compound; symmetry; functional; result
CsTl2Bi; Pmmn; r²SCAN+rVV10; "electrons per atom (filled shells, Cs 5p) 5.9; band centre from the Fermi level (filled shells, Cs 5p) -10.13 eV; electrons per atom (filled shells, Tl 6s) 1.7; band centre from the Fermi level (filled shells, Tl 6s) -6.08 eV; electrons per atom (filled shells, Tl 6p) 1.5; electrons per atom (filled shells, Bi 6s) 1.7"
LiAcPuO5; C2/c; r²SCAN+U; "largest spin moment within a sphere 2.00 μB; best other order less best altermagnet -7.8 meV per magnetic atom"
Mg5Pd2Ga5; C2/m; DFT (r2SCAN); "interband ε2 (0.5 eV) 76; interband ε2 (0.75 eV) 62; interband ε2 (1 eV) 51; interband ε2 (1.25 eV) 43; interband ε2 (1.5 eV) 31; interband ε2 (2 eV) 21"
La2MgIn; Fm-3m; DFT (r2SCAN); "interband ε2 (3 eV) 11; interband ε2 (5 eV) 4.7"
Ba9Pb3N2; P-3m1; DFT (r2SCAN); "mean Bader basin volume (Ba) 32.6 Å³; mean Bader basin volume (Pb) 63.8 Å³; mean Bader basin volume (N) 18.4 Å³"
Sr2MnCrO6; P4/mmm; r²SCAN+U; "elastic constant (C11) 349 GPa; elastic constant (C12) 84.6 GPa; elastic constant (C13) 129 GPa; elastic constant (C33) 307 GPa; elastic constant (C44) 132 GPa; elastic constant (C66) 97.0 GPa"
Sc3Mg3Co; Fd-3m; DFT (r2SCAN); magnetic moment 0.1 μB per atom
SrPuNbO6; P-31c; r²SCAN shifted to the HSE06 gap; "refractive index at 589 nm (across c) 2.16; refractive index at 589 nm (along c) 1.91"
Rb3BaBi(P2O7)2; P2_1; DFT (r2SCAN); "elastic constant (C44) 20.8 GPa; elastic constant (C55) 15.0 GPa; elastic constant (C66) 15.0 GPa; elastic constant (C15) 0.6 GPa; elastic constant (C25) 1.7 GPa; elastic constant (C35) -1.0 GPa"
Fr3La(PO4)2; P-3m1; hybrid DFT (HSE06); "calculated least direct gap 5.93 eV; calculated band gap with spin-orbit coupling 5.85 eV; calculated least direct gap with spin-orbit coupling 5.91 eV"
MnSe; P4/nmm; r²SCAN+rVV10; distance to the next valence band of its spin 0.54 eV
BiRuS; P2_1/c; DFT (r2SCAN); elastic constant (C46) -20.4 GPa